Computed values

compound & functional & remark & result \\
\hline
TiNiSn(110) [F-43m]/BaSnO$_3$(100) [Pm-3m] stack, lattice match 3 & r²SCAN+rVV10 & - & interface separation energy 2.69 J/m2; shortest distance across the interface 1.86 Å; interface dipole 0.593 eV \\
P21/m NbSe3(10-1) on Ibam Ba2ZnBi2(110) & r²SCAN+rVV10 & this method failed a lab check: work of separation & interface separation energy 0.668 J/m2 \\
Pt$_2$Ge(10-10) [P-62m]/ThGe(100) [Fm-3m] stack & r²SCAN+rVV10 & - & interface separation energy 3.05 J/m2; shortest distance across the interface 2.43 Å; V$_{CPD}$ 1.36 eV \\
YGa$_2$(0001) [P6/mmm]/Ru(0001) [P6$_3$/mmc] stack & r²SCAN+rVV10 & - & interface separation energy 3.74 J/m2; shortest distance across the interface 2.46 Å; V$_{CPD}$ -0.626 eV \\
InF$_3$(01-12) [R-3c]/ZnSe(110) [F-43m] stack & r²SCAN+rVV10 & - & interface separation energy 0.615 J/m2; shortest distance across the interface 1.96 Å; interface dipole -0.0731 eV \\
HfB$_{12}$(111) [Fm-3m]/LaB$_6$(111) [Pm-3m] stack & r²SCAN+rVV10 & - & interface separation energy 3.55 J/m2; shortest distance across the interface 1.70 Å; V$_{CPD}$ 1.89 eV \\
I41/amd TiO2(101) on R-3m MgB9N(10-11) & r²SCAN+rVV10 & - & interface separation energy 2.19 J/m2; shortest distance across the interface 1.41 Å; interface dipole 0.721 eV \\
Si$_3$N$_4$(10-10) [P31c]/GdScO$_3$(100) [Pnma] stack & r²SCAN+rVV10 & - & interface separation energy 3.58 J/m2; shortest distance across the interface 1.64 Å; interface dipole 3.24 eV \\
P63/mmc Nb4AlC3(0001) on Cmcm CaAg(010) & r²SCAN+rVV10 & - & interface separation energy 2.07 J/m2; shortest distance across the interface 2.88 Å; V$_{CPD}$ 1.81 eV \\
La$_4$Ti$_3$O$_{12}$(0001) [R-3]/LaFeO$_3$(110) [Pnma] stack & r²SCAN+rVV10 & - & interface separation energy 1.65 J/m2; shortest distance across the interface 2.19 Å; interface dipole -0.540 eV \\
Fm-3m YSb(100) on Pmmn Cu3Al(001) & r²SCAN+rVV10 & - & interface separation energy 1.50 J/m2; shortest distance across the interface 2.55 Å; V$_{CPD}$ -0.716 eV \\
MoS$_2$(0001) [P6$_3$/mmc]/CdSe(10-10) [P6$_3$mc] stack & r²SCAN+rVV10 & - & interface separation energy 0.262 J/m2; shortest distance across the interface 3.32 Å; interface dipole -0.134 eV \\
MgAg(100) [Pm-3m]/TaN(100) [Fm-3m] stack & r²SCAN+rVV10 & - & interface separation energy 1.47 J/m2; shortest distance across the interface 2.36 Å; V$_{CPD}$ 1.14 eV \\
IrO$_2$(101) [P4$_2$/mnm]/Li$_2$O(111) [Fm-3m] stack & r²SCAN+rVV10 & this method failed a lab check: work of separation & interface separation energy 1.29 J/m2 \\
Ba$_2$ZnSb$_2$(010) [Ibam]/Hf$_2$N$_2$S(01-11) [P-3m1] stack, lattice match 2 & r²SCAN+rVV10 & - & interface separation energy 0.574 J/m2; shortest distance across the interface 2.90 Å; interface dipole -1.04 eV \\
rhombohedral BaSnF6(10-10)/monoclinic BiVO4(010) & r²SCAN+rVV10 & - & interface separation energy 0.547 J/m2; shortest distance across the interface 2.52 Å; interface dipole -0.125 eV \\
Fm-3m Pt(111) on R-3m Bi(01-12) & r²SCAN+rVV10 & - & interface separation energy 2.34 J/m2; shortest distance across the interface 2.70 Å; V$_{CPD}$ 1.85 eV \\
InGaO$_3$(0001) [P6$_3$/mmc]/ZnO(0001)A [P6$_3$mc] stack & r²SCAN+rVV10 & - & interface separation energy 1.98 J/m2; shortest distance across the interface 1.90 Å; interface dipole 0.773 eV \\
NbAs$_2$(20-1) [C2/m]/Ga$_7$Te$_{10}$(01-12) [R32] stack & r²SCAN+rVV10 & this method failed a lab check: work of separation & interface separation energy 0.862 J/m2 \\
Hf(0001) [P6$_3$/mmc]/GaN(11-20) [P6$_3$mc] stack, lattice match 4 & r²SCAN+rVV10 & this method failed a lab check: work of separation & interface separation energy 3.25 J/m2 \\
Sn(100)/MoN-terminated MoN(11−20) interface & r²SCAN+rVV10 & - & work of interfacial separation per unit area 2.20 J/m2; work of adhesion (limited to the metal's work of cohesion) 1.19 J/m2; equilibrium wetting angle θ$_{eq}$ 0 degrees; interfacial distance 2.05 Å \\
V$_6$C$_5$(0001) [P3$_1$12]/V$_2$C(010) [Pbcn] stack & r²SCAN+rVV10 & - & interface separation energy 5.45 J/m2; shortest distance across the interface 1.87 Å; V$_{CPD}$ 1.83 eV \\
P63mc CdSe(10-10) on P42/mnm GeO2(100) & r²SCAN+rVV10 & - & interface separation energy 0.338 J/m2; shortest distance across the interface 2.99 Å; interface dipole -0.707 eV \\
Y$_3$Ge$_4$(001) [Cmcm]/CaMg$_2$As$_2$(0001) [P-3m1] stack & r²SCAN+rVV10 & this method failed a lab check: work of separation & interface separation energy 1.21 J/m2 \\